DFT results

amorphous Ga₀.₈₅Si₀.₁₅O₁.₅₇₅ was studied in r2SCAN+rVV10 (remark: a learned potential made the glass), where its isochoric specific heat capacity from harmonic phonons at 100 K equals 0.208 J/(g K), its isochoric specific heat capacity from harmonic phonons at 150 K equals 0.314 J/(g K), its isochoric specific heat capacity from harmonic phonons at 200 K equals 0.399 J/(g K), its isochoric specific heat capacity from harmonic phonons at 250 K equals 0.465 J/(g K), its isochoric specific heat capacity from harmonic phonons at room temperature equals 0.516 J/(g K) and its isochoric specific heat capacity from harmonic phonons at 400 K equals 0.584 J/(g K).

Within r2SCAN+rVV10, amorphous Al₀.₅Si₀.₃₄B₀.₁₆O₁.₆₇ (remark: a learned potential made the glass) is found to have an isochoric specific heat capacity from harmonic phonons at 100 K of 0.262 J/(g K), an isochoric specific heat capacity from harmonic phonons at 150 K of 0.424 J/(g K), an isochoric specific heat capacity from harmonic phonons at 200 K of 0.564 J/(g K), an isochoric specific heat capacity from harmonic phonons at 250 K of 0.683 J/(g K), an isochoric specific heat capacity from harmonic phonons at room temperature of 0.781 J/(g K) and an isochoric specific heat capacity from harmonic phonons at 400 K of 0.926 J/(g K).

amorphous Al₀.₈Mg₀.₁₄Zr₀.₀₆O₁.₄₆ was studied in r2SCAN+rVV10 (remark: a learned potential made the glass), where its isochoric specific heat capacity from harmonic phonons at 500 K equals 0.960 J/(g K) and its isochoric specific heat capacity from harmonic phonons at 600 K equals 1.01 J/(g K).

amorphous Co₀.₅₅Fe₀.₂₁Zr₀.₁₄B₀.₁ was studied in r2SCAN (remark: a learned potential made the glass), where its isochoric specific heat capacity from harmonic phonons at 100 K equals 0.226 J/(g K), its isochoric specific heat capacity from harmonic phonons at 150 K equals 0.304 J/(g K), its isochoric specific heat capacity from harmonic phonons at 200 K equals 0.346 J/(g K), its isochoric specific heat capacity from harmonic phonons at 250 K equals 0.371 J/(g K), its isochoric specific heat capacity from harmonic phonons at room temperature equals 0.387 J/(g K) and its isochoric specific heat capacity from harmonic phonons at 400 K equals 0.404 J/(g K).

amorphous As38Ge27Se35 was studied in r2SCAN+rVV10 (remark: a learned potential made the glass), where its isochoric specific heat capacity from harmonic phonons at 100 K equals 0.220 J/(g K), its isochoric specific heat capacity from harmonic phonons at 150 K equals 0.268 J/(g K), its isochoric specific heat capacity from harmonic phonons at 200 K equals 0.291 J/(g K), its isochoric specific heat capacity from harmonic phonons at 250 K equals 0.304 J/(g K), its isochoric specific heat capacity from harmonic phonons at room temperature equals 0.311 J/(g K) and its isochoric specific heat capacity from harmonic phonons at 400 K equals 0.319 J/(g K).

Within r2SCAN+rVV10, amorphous La₀.₅₇Hf₀.₄₃O₁.₇₁₅ (remark: a learned potential made the glass) is found to have an isochoric specific heat capacity from harmonic phonons at 500 K of 0.340 J/(g K) and an isochoric specific heat capacity from harmonic phonons at 600 K of 0.348 J/(g K).

Within r2SCAN+rVV10, amorphous HfLaOxNy (Hf:La = 61:39, O:N = 61:39) (remark: a learned potential made the glass) is found to have an isochoric specific heat capacity from harmonic phonons at 500 K of 0.307 J/(g K) and an isochoric specific heat capacity from harmonic phonons at 600 K of 0.315 J/(g K).

Within r2SCAN+rVV10, amorphous Ta₀.₅La₀.₂₅Nb₀.₂₅O₂.₂₅ (remark: a learned potential made the glass) is found to have an isochoric specific heat capacity from harmonic phonons at 500 K of 0.391 J/(g K) and an isochoric specific heat capacity from harmonic phonons at 600 K of 0.404 J/(g K).

Within r2SCAN+rVV10, amorphous In₀.₄₂Zn₀.₃₅Ga₀.₂₃O₁.₃₂ (remark: a learned potential made the glass) is found to have an isochoric specific heat capacity from harmonic phonons at 100 K of 0.194 J/(g K), an isochoric specific heat capacity from harmonic phonons at 150 K of 0.278 J/(g K), an isochoric specific heat capacity from harmonic phonons at 200 K of 0.343 J/(g K), an isochoric specific heat capacity from harmonic phonons at 250 K of 0.389 J/(g K), an isochoric specific heat capacity from harmonic phonons at room temperature of 0.423 J/(g K) and an isochoric specific heat capacity from harmonic phonons at 400 K of 0.464 J/(g K).

amorphous Ge₀.₂₇Te₀.₂₈Se₀.₄₅ was studied in r2SCAN+rVV10 (remark: a learned potential made the glass), where its isochoric specific heat capacity from harmonic phonons at 100 K equals 0.196 J/(g K), its isochoric specific heat capacity from harmonic phonons at 150 K equals 0.230 J/(g K), its isochoric specific heat capacity from harmonic phonons at 200 K equals 0.247 J/(g K), its isochoric specific heat capacity from harmonic phonons at 250 K equals 0.256 J/(g K), its isochoric specific heat capacity from harmonic phonons at room temperature equals 0.261 J/(g K) and its isochoric specific heat capacity from harmonic phonons at 400 K equals 0.267 J/(g K).

Within r2SCAN, amorphous Fe₀.₆₇₅V₀.₀₇₅P₀.₁₅C₀.₁ (remark: a learned potential made the glass) is found to have an isochoric specific heat capacity from harmonic phonons at 500 K of 0.500 J/(g K) and an isochoric specific heat capacity from harmonic phonons at 600 K of 0.508 J/(g K).

Within r2SCAN+rVV10, amorphous Si oxynitride with 15% N (remark: a learned potential made the glass) is found to have an isochoric specific heat capacity from harmonic phonons at 100 K of 0.235 J/(g K), an isochoric specific heat capacity from harmonic phonons at 150 K of 0.385 J/(g K), an isochoric specific heat capacity from harmonic phonons at 200 K of 0.515 J/(g K), an isochoric specific heat capacity from harmonic phonons at 250 K of 0.627 J/(g K), an isochoric specific heat capacity from harmonic phonons at room temperature of 0.722 J/(g K) and an isochoric specific heat capacity from harmonic phonons at 400 K of 0.867 J/(g K).

Within r2SCAN+rVV10, amorphous C–H (55 at.% C and 45 at.% H, mass density 2.090 g cm⁻³) (remark: a learned potential made the glass; the glass is under strong stress) is found to have an isochoric specific heat capacity from harmonic phonons at 100 K of 0.171 J/(g K), an isochoric specific heat capacity from harmonic phonons at 150 K of 0.346 J/(g K), an isochoric specific heat capacity from harmonic phonons at 200 K of 0.536 J/(g K), an isochoric specific heat capacity from harmonic phonons at 250 K of 0.737 J/(g K), an isochoric specific heat capacity from harmonic phonons at room temperature of 0.942 J/(g K) and an isochoric specific heat capacity from harmonic phonons at 400 K of 1.34 J/(g K).

amorphous Zr35La13Te52 oxide was studied in r2SCAN+rVV10 (remark: a learned potential made the glass), where its isochoric specific heat capacity from harmonic phonons at 100 K equals 0.180 J/(g K), its isochoric specific heat capacity from harmonic phonons at 150 K equals 0.257 J/(g K), its isochoric specific heat capacity from harmonic phonons at 200 K equals 0.315 J/(g K), its isochoric specific heat capacity from harmonic phonons at 250 K equals 0.357 J/(g K), its isochoric specific heat capacity from harmonic phonons at room temperature equals 0.388 J/(g K) and its isochoric specific heat capacity from harmonic phonons at 400 K equals 0.427 J/(g K).

amorphous Co₀.₇₅Hf₀.₁₄B₀.₁₁ was studied in r2SCAN (remark: a learned potential made the glass), where its isochoric specific heat capacity from harmonic phonons at 500 K equals 0.340 J/(g K) and its isochoric specific heat capacity from harmonic phonons at 600 K equals 0.344 J/(g K).

amorphous Ge₀.₂₇As₀.₂₂Se₀.₅₁ was studied in r2SCAN+rVV10 (remark: a learned potential made the glass), where its isochoric specific heat capacity from harmonic phonons at 500 K equals 0.320 J/(g K) and its isochoric specific heat capacity from harmonic phonons at 600 K equals 0.322 J/(g K).

amorphous Sn₀.₆₂In₀.₃₈O₁.₈₁ was studied in r2SCAN+rVV10 (remark: a learned potential made the glass), where its isochoric specific heat capacity from harmonic phonons at 100 K equals 0.157 J/(g K), its isochoric specific heat capacity from harmonic phonons at 150 K equals 0.233 J/(g K), its isochoric specific heat capacity from harmonic phonons at 200 K equals 0.291 J/(g K), its isochoric specific heat capacity from harmonic phonons at 250 K equals 0.335 J/(g K), its isochoric specific heat capacity from harmonic phonons at room temperature equals 0.367 J/(g K) and its isochoric specific heat capacity from harmonic phonons at 400 K equals 0.408 J/(g K).

Within r2SCAN+rVV10, amorphous Si₀.₄₂Hf₀.₃₂Ge₀.₂₆O₂ (remark: a learned potential made the glass; the cells have voids) is found to have an isochoric specific heat capacity from harmonic phonons at 500 K of 0.522 J/(g K) and an isochoric specific heat capacity from harmonic phonons at 600 K of 0.548 J/(g K).

amorphous Nb₀.₃₅Al₀.₀₇Te₀.₅₈O₂.₁₄ was studied in r2SCAN+rVV10 (remark: a learned potential made the glass), where its isochoric specific heat capacity from harmonic phonons at 100 K equals 0.189 J/(g K), its isochoric specific heat capacity from harmonic phonons at 150 K equals 0.272 J/(g K), its isochoric specific heat capacity from harmonic phonons at 200 K equals 0.334 J/(g K), its isochoric specific heat capacity from harmonic phonons at 250 K equals 0.381 J/(g K), its isochoric specific heat capacity from harmonic phonons at room temperature equals 0.416 J/(g K) and its isochoric specific heat capacity from harmonic phonons at 400 K equals 0.462 J/(g K).

Within r2SCAN+rVV10, amorphous Al₀.₅₂Ti₀.₂₆Zr₀.₁₃Bi₀.₀₉O₁.₆₉₅ (remark: a learned potential made the glass) is found to have an isochoric specific heat capacity from harmonic phonons at 100 K of 0.191 J/(g K), an isochoric specific heat capacity from harmonic phonons at 150 K of 0.313 J/(g K), an isochoric specific heat capacity from harmonic phonons at 200 K of 0.415 J/(g K), an isochoric specific heat capacity from harmonic phonons at 250 K of 0.496 J/(g K), an isochoric specific heat capacity from harmonic phonons at room temperature of 0.558 J/(g K) and an isochoric specific heat capacity from harmonic phonons at 400 K of 0.640 J/(g K).

amorphous Si–N–O (36.4 at.% Si, 18.2 at.% N and 45.5 at.% O) was studied in r2SCAN+rVV10 (remark: a learned potential made the glass; the cells have voids), where its isochoric specific heat capacity from harmonic phonons at 500 K equals 0.965 J/(g K) and its isochoric specific heat capacity from harmonic phonons at 600 K equals 1.03 J/(g K).

Within r2SCAN+rVV10, amorphous Ga₀.₅In₀.₃₁W₀.₁₉O₁.₇₈₅ (remark: a learned potential made the glass) is found to have an isochoric specific heat capacity from harmonic phonons at 100 K of 0.174 J/(g K), an isochoric specific heat capacity from harmonic phonons at 150 K of 0.251 J/(g K), an isochoric specific heat capacity from harmonic phonons at 200 K of 0.310 J/(g K), an isochoric specific heat capacity from harmonic phonons at 250 K of 0.354 J/(g K), an isochoric specific heat capacity from harmonic phonons at room temperature of 0.388 J/(g K) and an isochoric specific heat capacity from harmonic phonons at 400 K of 0.432 J/(g K).

Within r2SCAN+rVV10, amorphous Al₀.₆₂Y₀.₃₁La₀.₀₇O₁.₅ (remark: a learned potential made the glass) is found to have an isochoric specific heat capacity from harmonic phonons at 100 K of 0.205 J/(g K), an isochoric specific heat capacity from harmonic phonons at 150 K of 0.326 J/(g K), an isochoric specific heat capacity from harmonic phonons at 200 K of 0.426 J/(g K), an isochoric specific heat capacity from harmonic phonons at 250 K of 0.504 J/(g K), an isochoric specific heat capacity from harmonic phonons at room temperature of 0.564 J/(g K) and an isochoric specific heat capacity from harmonic phonons at 400 K of 0.644 J/(g K).

Within r2SCAN+rVV10, amorphous Ge21Sb13Te66 (remark: a learned potential made the glass) is found to have an isochoric specific heat capacity from harmonic phonons at 500 K of 0.214 J/(g K) and an isochoric specific heat capacity from harmonic phonons at 600 K of 0.215 J/(g K).

Within r2SCAN+rVV10, amorphous Sb–Se (40 at.% Sb and 60 at.% Se) (remark: a learned potential made the glass) is found to have an isochoric specific heat capacity from harmonic phonons at 500 K of 0.256 J/(g K) and an isochoric specific heat capacity from harmonic phonons at 600 K of 0.257 J/(g K).

amorphous HfSrYOxNy (Hf:Sr:Y = 52:39:9, O:N = 93:7) was studied in r2SCAN+rVV10 (remark: a learned potential made the glass), where its isochoric specific heat capacity from harmonic phonons at 100 K equals 0.150 J/(g K), its isochoric specific heat capacity from harmonic phonons at 150 K equals 0.213 J/(g K), its isochoric specific heat capacity from harmonic phonons at 200 K equals 0.259 J/(g K), its isochoric specific heat capacity from harmonic phonons at 250 K equals 0.292 J/(g K), its isochoric specific heat capacity from harmonic phonons at room temperature equals 0.315 J/(g K) and its isochoric specific heat capacity from harmonic phonons at 400 K equals 0.344 J/(g K).

amorphous Si₀.₈₆Ge₀.₁₄O₂ was studied in r2SCAN+rVV10 (remark: a learned potential made the glass), where its isochoric specific heat capacity from harmonic phonons at 500 K equals 0.890 J/(g K) and its isochoric specific heat capacity from harmonic phonons at 600 K equals 0.948 J/(g K).

Within r2SCAN, amorphous W₀.₅₆Zr₀.₀₅N₀.₃₉ (remark: a learned potential made the glass) is found to have an isochoric specific heat capacity from harmonic phonons at 100 K of 0.0994 J/(g K), an isochoric specific heat capacity from harmonic phonons at 150 K of 0.130 J/(g K), an isochoric specific heat capacity from harmonic phonons at 200 K of 0.152 J/(g K), an isochoric specific heat capacity from harmonic phonons at 250 K of 0.168 J/(g K), an isochoric specific heat capacity from harmonic phonons at room temperature of 0.180 J/(g K) and an isochoric specific heat capacity from harmonic phonons at 400 K of 0.195 J/(g K).

amorphous As32Ge32Se36 was studied in r2SCAN+rVV10 (remark: a learned potential made the glass), where its isochoric specific heat capacity from harmonic phonons at 500 K equals 0.323 J/(g K) and its isochoric specific heat capacity from harmonic phonons at 600 K equals 0.325 J/(g K).

amorphous Ge₀.₂₆Se₀.₆₁S₀.₁₃ was studied in r2SCAN+rVV10 (remark: a learned potential made the glass), where its isochoric specific heat capacity from harmonic phonons at 100 K equals 0.224 J/(g K), its isochoric specific heat capacity from harmonic phonons at 150 K equals 0.274 J/(g K), its isochoric specific heat capacity from harmonic phonons at 200 K equals 0.301 J/(g K), its isochoric specific heat capacity from harmonic phonons at 250 K equals 0.317 J/(g K), its isochoric specific heat capacity from harmonic phonons at room temperature equals 0.326 J/(g K) and its isochoric specific heat capacity from harmonic phonons at 400 K equals 0.336 J/(g K).

Within r2SCAN+rVV10, amorphous Ge₀.₂₄Si₀.₂₆Te₀.₂₆Se₀.₂₄ (remark: a learned potential made the glass) is found to have an isochoric specific heat capacity from harmonic phonons at 100 K of 0.202 J/(g K), an isochoric specific heat capacity from harmonic phonons at 150 K of 0.247 J/(g K), an isochoric specific heat capacity from harmonic phonons at 200 K of 0.272 J/(g K), an isochoric specific heat capacity from harmonic phonons at 250 K of 0.288 J/(g K), an isochoric specific heat capacity from harmonic phonons at room temperature of 0.298 J/(g K) and an isochoric specific heat capacity from harmonic phonons at 400 K of 0.308 J/(g K).

amorphous Al₀.₇₆Mg₀.₂₄O₁.₃₈ was studied in r2SCAN+rVV10 (remark: a learned potential made the glass), where its isochoric specific heat capacity from harmonic phonons at 100 K equals 0.240 J/(g K), its isochoric specific heat capacity from harmonic phonons at 150 K equals 0.421 J/(g K), its isochoric specific heat capacity from harmonic phonons at 200 K equals 0.579 J/(g K), its isochoric specific heat capacity from harmonic phonons at 250 K equals 0.708 J/(g K), its isochoric specific heat capacity from harmonic phonons at room temperature equals 0.808 J/(g K) and its isochoric specific heat capacity from harmonic phonons at 400 K equals 0.947 J/(g K).